Calculated properties

1. Sc$_{5}$AlSn$_{3}$ [P6$_{3}$/mcm, no. 193]: r2SCAN meta-GGA rigidity modulus 44.0 GPa, modulus of elasticity 111 GPa, Poisson's ratio 0.26, universal anisotropy index (5G_V/G$_{R}$ + K$_{V}$/K$_{R}$ − 6) 0.03
2. RhPd$_{2}$In$_{3}$ [P4/mmm, no. 123]: r2SCAN meta-GGA rigidity modulus 36.9 GPa, modulus of elasticity 102 GPa, Poisson's ratio 0.38, universal anisotropy index (5G_V/G$_{R}$ + K$_{V}$/K$_{R}$ − 6) 3.0, K/μ 3.90
3. CaNiN [P4$_{2}$/mmc, no. 131]: r2SCAN meta-GGA rigidity modulus 58.6 GPa, modulus of elasticity 150 GPa, Poisson's ratio 0.28, crystallographic density D$_{x}$ 4.26 g cm⁻³, bulk modulus of elasticity 109 GPa, universal anisotropy index (5G_V/G$_{R}$ + K$_{V}$/K$_{R}$ − 6) 1.4
4. TaRuRhIn [F$\bar{4}$3m, no. 216]: r2SCAN meta-GGA rigidity modulus 48.1 GPa, modulus of elasticity 135 GPa, universal anisotropy index (5G_V/G$_{R}$ + K$_{V}$/K$_{R}$ − 6) 6.1
5. Mg$_{2}$Ir$_{3}$Ge [R$\bar{3}$m, no. 166]: r2SCAN meta-GGA rigidity modulus 69.5 GPa, modulus of elasticity 185 GPa, Poisson's ratio 0.33, bulk modulus of elasticity 184 GPa, universal anisotropy index (5G_V/G$_{R}$ + K$_{V}$/K$_{R}$ − 6) 0.80, K/μ 2.65
6. Ca2Pd3AgSn4 [P-4m2]: r2SCAN meta-GGA rigidity modulus 12.0 GPa, modulus of elasticity 34.2 GPa, universal anisotropy index (5G_V/G$_{R}$ + K$_{V}$/K$_{R}$ − 6) 2.6
7. Y$_{12}$MgFe$_{6}$ [Im$\bar{3}$, no. 204]: r2SCAN meta-GGA rigidity modulus 24.5 GPa, universal anisotropy index (5G_V/G$_{R}$ + K$_{V}$/K$_{R}$ − 6) 0.29